transition-state theory on optB88-vdW//r2SCAN+rVV10 predicts that the reaction Ru(dmbd)(CO)3 → Ru(dmbd)(CO)2* + CO (Ru(dmbd)(CO)3 = tricarbonyl(2,3-dimethylbutadiene)ruthenium) on amorphous SiO2 with a methylated surface, used as a model of SiOCH, having 2.8 Si-CH3 and 1.4 OH per square nanometer (1.45 nm² supercell, gas pressure 10 Pa) (remark: r2SCAN+rVV10 missed its lab check on sticking probabilities; one patch of a glass that a learned potential made; the slab may have a lower form) has an Arrhenius E_a of the reaction from the adsorbed state at 250 °C of 1.55 eV, a log10 of the rate constant from the adsorbed state in s⁻¹ at 250 °C of -1.8, a log10(k_−1/s⁻¹) for the reverse step at 250 °C of 9.5 and a log10 of the reaction probability at 250 °C of -12.9.

transition-state theory on r2SCAN+rVV10 gives the reaction [C4H10O3Si]H* + RuO4 → [C4H10O3Si]ORuO2(OH)* at a full inhibitor layer of butyltrihydroxysilane (bound by Si(nBu)(OH)3 + NH2* → SiC4H11O3* + NH3; 3.4 per nm²), less one molecule per cell, on amorphous Si3N4 with 4.3 NH2 and 4.3 NH per nm² (1.16 nm² cell, gas at 10 Pa) (remark: not checked against measurements; its edge-sharing tetrahedra may be unusually reactive; one patch of a glass that a learned potential made; the reference layer relaxed to a lower form; the slab has a lower form; with estimated vibrations) an Arrhenius E_a of the reaction from the adsorbed state at 250 °C of 1.20 eV, a log10 of the pre-exponential factor for the reaction from the adsorbed state in s⁻¹ at 250 °C of 12.6, a log10 of the rate constant from the adsorbed state in s⁻¹ at 250 °C of 1.1, a log10(k_−1/s⁻¹) for the reverse step at 250 °C of -2.2 and a log10 of the reaction probability at 250 °C of -7.4.